First-principles data

r²SCAN+rVV10 predicts that CF3 on Ru(0001) with every fcc hollow filled by H (coverage 0.99 per nm², reacted: CHF3 (with H from the surface, unbound)) (remark: not checked against measurements; other products may be lower) has a reactive adsorption energy from the gas (negative if exothermic) of -1.98 eV.

r²SCAN+rVV10//rev-vdW-DF2 predicts that Co(cyclo[C(CHCH3)CHCHCHCH])(EtCp) adsorbed on Si-terminated CoSi2(111) (remark: the same calculation in rev-vdW-DF2 missed its lab check) has a formation energy (against Co(s), CH4(g) and H2(g)) of 14.72 eV.

r²SCAN+rVV10 gives CF2 adsorbate on monoclinic HfO2(001) bearing 7.6 bridging F per nm² from fluorination (non-dissociative adsorption, θ = 0.95 nm⁻²) (remark: not checked against measurements; one of several forms of this termination; the surface is metastable, as it has a lower form; at best metastable, as a reacted form is lower in r2SCAN+rVV10) an adsorption energy (negative if bound) of -1.32 eV.

HISS predicts that an O vacancy near the interface of monoclinic HfO2(001) on amorphous SiO2 (0.2 Å into the monoclinic HfO2 from interface 1, total charge +1, reaction: H in the O vacancy → the vacancy + H on a nearby anion) (remark: one path at one site in one model; a route with other bond changes is lower; an end point may not be fully relaxed; not checked against measurements) has a reverse barrier of 0.72 eV.

PBE0-D3(BJ) on r²SCAN+rVV10 geometries gives one triplet O2 molecule in amorphous SiOCN with 11% H (modelled as Si40O40N18C10H14) (remark: not checked against measurements; the glass is a bond-switching model; the search can miss sites where the gas takes an electron or reacts) a solution energy at the lowest site (from the free gas, negative if bound, median over 5 cells) of -0.23 eV.

r²SCAN with a full core hole predicts that the mean spectrum of 8 random O atoms in amorphous In-Ga oxide (In:Ga = 3:1) (defect-free, quenched sample 3, 1 eV broadening, energy scale calibrated to ZnO's measured peak) (remark: such values missed their lab check; a learned potential made the glass) has an onset of the O K-edge absorption (where the cross-section reaches 0.25 Mb) of 531.75 eV, a centroid of the O K-edge absorption (over 528 to 548 eV) of 538.26 eV, a peak energy of the O K-edge absorption (1st of 2 peaks) of 533.8 eV and a peak energy of the O K-edge absorption (2nd of 2 peaks) of 538.4 eV.

LDA gives HfO2 in the polar orthorhombic Pca2_1 structure with Y replacing 6.25% and Sc replacing 6.25% of the cations, charge-balanced by vacancies on 3.12% of the O sites (zero external stress, single Hf28Y2Sc2O62 SQS cell, lowest-lying free (unconstrained) switching path found, 32-f.u. cell) (remark: not checked against measurements) a switching barrier of 25.8 meV per formula unit.

r²SCAN on PBEsol geometries predicts that a random distribution of Zr on the Si sublattice of ZrSi (#63) (Si-site fraction 12%, overall site fraction 6.2/100) has a rough share of the projected density of states at the Fermi level (on Zr) of 93 % and a rough share of the projected density of states at the Fermi level (on Si) of 7 %.

HSE06 predicts that a H substitutional on O (H_O) in rhombohedral YOF has a distance from the H atom to its nearest neighbour, Y (charge -1) of 2.25 Å and a displacement of the H atom from the lattice site (charge -1) of 1.88 Å.

LAK on r²SCAN geometries predicts that an O atom (bonded to 1 In and 3 Zn; 2.61 Å from the defect) at interstitial H (charge -1; as H on metal; nearest metals Zn at 1.6 Å, Zn at 1.7 Å, Zn at 2.6 Å, Zn at 2.6 Å and Zn at 2.8 Å) in amorphous In-Zn-O with In:Zn = 1:3 (remark: such values missed their lab check; a learned potential made the glass; usually not the lowest form at this charge; includes a lasting rearrangement of the glass; the sign means little, as η is near 1) has a quadrupole coupling C_Q of ¹⁷O of 1.75 MHz.

PBEsol (partly with r²SCAN force constants) + T-matrix and Boltzmann transport predicts that interstitial Si in diamond-cubic Ge (Fd-3m) (charge +2, no free-carrier scattering, 1e20 defects/cm³) (remark: the same calculation in r2SCAN missed its lab check on dopants that give free carriers; from a small supercell, whose images affect the defect strongly; the host's gap nearly or wholly closes in this functional) has a lattice thermal conductivity at 200 K of 54.6 W/(m K), a lattice thermal conductivity at 400 K of 27.8 W/(m K) and a lattice thermal conductivity at 600 K of 18.5 W/(m K).

PBE0-D3(BJ) gives the gas-phase reaction AlCl(NH2)2 → Al(NH2)2 + Cl (remark: not checked against measurements) a bond dissociation enthalpy at 298 K of 497.8 kJ/mol and a reaction entropy at 298 K and 1 bar of 136 J/(mol K).

transition-state theory on rev-vdW-DF2//r²SCAN+rVV10 predicts that MoCl5 adsorbed on a full inhibitor layer of ethanol (bound by EtOH → C2H5O* + ½ H2; 4.7 per nm²) on Cu(111) (clean surface) (1.48 nm² supercell) (remark: not checked against measurements; the inhibitors move aside, over an unknown barrier; with estimated vibrations) has a Arrhenius activation energy of molecular desorption (400 °C) of 2.02 eV, a log10 of the rate constant of molecular desorption in s⁻¹ (250 °C) of -1.8, a log10 of the rate constant of molecular desorption in s⁻¹ (400 °C) of 2.6 and a log10 of the rate constant of molecular desorption in s⁻¹ (550 °C) of 5.3.

rev-vdW-DF2 predicts that MeSH adsorbed on bare θ-TaN(0001), ending in Ta (coverage 1.12 per nm², reacted: split into CH3S (on Ta) and H (on Ta), 1 S-H bond opened) (remark: the same calculation in r2SCAN+rVV10 missed its lab check; the surface is metastable, as it has a lower form; other products may be lower) has a reactive adsorption energy from the gas (negative if exothermic) of -4.32 eV.

PBE0-D3(BJ) predicts that the gas-phase reaction AlH2(EtCp) → AlH + EtCpH (EtCpH: 1-ethylcyclopentadiene) (remark: the same calculation in ωB97M-V missed its lab check on main-group barriers; the saddle lies below the separated products; a bond opens before this saddle, over an unknown barrier) has an activation enthalpy at 298 K (one step) of 192.8 kJ/mol and an activation entropy at 298 K and 1 bar (one step) of -11 J/(mol K).

optB88-vdW//rev-vdW-DF2 gives CH2NCH2(a) → CH2NCH(a) + H(a) on the Si-terminated (112) face of the tetragonal polymorph of MoSi2 (remark: not checked against measurements) a reaction energy (each species adsorbed separately) of 0.28 eV.

r2SCAN predicts that a Zr substitutional on Si (Zr_Si) in α-Si3N4 (6c site, 4-fold coordinated by nitrogen, average site–N distance 1.74 Å) has a Bader charge of the Zr atom (defect charge 0) of 2.39 e, a Bader charge of the Zr atom (defect charge -1) of 2.06 e, a Bader charge of the Zr atom (defect charge -3) of 1.84 e and a Bader charge of the Zr atom (defect charge -4) of 2.02 e.

DD-RSH-CAM gives a Sb substitutional on Al (Sb_Al) in GaAl7N8 (#8) (ordered compound, not a random alloy, Wyckoff site 4b, 4 × N at d_avg = 1.89 Å) (remark: a charge may not be stable) an emission width at 300 K (hole capture at charge +1) of 0.74 eV.

r²SCAN+rVV10 gives the reaction SiH3Cl(g) → SiH3* + Cl* (dissociative adsorption) at two bonded surface atoms (bare Si and bare Si) on otherwise H-saturated Si(110) (1.25 nm² surface cell) a length of the new Si-Si bond in the product of 2.36 Å and a length of the new Cl-Si bond in the product of 2.09 Å.

ωB97M-V/SMD//B3LYP-D4 with 12 explicit outer waters predicts that the binding of C4H2O4²⁻ to [Ni(H2O)6]²⁺ yielding [Ni(C4H2O4)(H2O)5] + H2O in aqueous solution (ligand, in any protonation state: maleate) (remark: this method missed its lab check; the method's mean absolute error on like measurements is 1.8 log units) has a log10 of the binding constant at 25 °C of 6.2 and a standard Gibbs energy of reaction at 25 °C of -35.5 kJ/mol.

PBE0-D3(BJ)/SMD//B3LYP-D4 gives the aqueous cleavage of the Si-N bond of Si(OH)-NH at a corner of the cage Si4(NH)6, whose other corners bear H (a cluster model of silicon nitride) by water (helped by H3PO4) (3 further explicit waters, etchant at 1 mol/L, associative path) (remark: this method missed its lab check; the change with temperature is unreliable; ωB97M-V's Si-N barriers are far below those from measured etch rates) a log10 of the Eyring rate per bond in s⁻¹ (80 °C, 1 mol/L of etchant) of 4.7 and a log10 of the Eyring rate per bond in s⁻¹ (160 °C, 1 mol/L of etchant) of 6.2.

r²SCAN+rVV10 predicts that the reaction [C4H9O3P]H* + Ru(EtCp)2 → [C4H9O3P]Ru(EtCp)* + EtCpH (Ru(EtCp)2 = bis(ethylcyclopentadienyl)ruthenium) at a full inhibitor layer of butylphosphonic acid (bound by BuPO3H2 + OH* → PC4H10O3* + H2O; 3.4 per nm²) on amorphous SiO2 with 4.1 OH/nm² (1.45 nm² supercell) (remark: not checked against measurements; one patch of a glass that a learned potential made; the slab has a lower form) has a reaction energy (from the separated reactants to the adsorbed products) of 0.85 eV.

HSE06 on r²SCAN geometries predicts that an O atom (bonded to 1 In, 1 Ga and 2 Zn; to 1 In, 1 Ga and 1 Zn without the defect; 3.79 Å from the defect) at interstitial H (charge +1; as a hydroxyl; nearest metals Zn at 2.3 Å, Zn at 2.6 Å, Zn at 2.6 Å, Zn at 2.7 Å and Ga at 2.8 Å) in InGaZnO4 with an amorphous structure (remark: such values missed their lab check; a learned potential made the glass) has a quadrupole coupling C_Q of ¹⁷O of 2.15 MHz.

harmonic transition-state theory on RPBE//rev-vdW-DF2 gives CH3NH2* dissociation into CH3* and NH2* on W(110) (remark: only an estimate, as no saddle converged) a log10 of the forward rate constant in s⁻¹ (200 °C) of -1.6, a log10 of the forward rate constant in s⁻¹ (300 °C) of 0.7, a log10 of the forward rate constant in s⁻¹ (400 °C) of 2.4, a log10 of the backward rate constant in s⁻¹ (300 °C, per site at unit coverages) of -8.3 and a log10 of the reaction probability per collision from the gas (300 °C) of -9.8.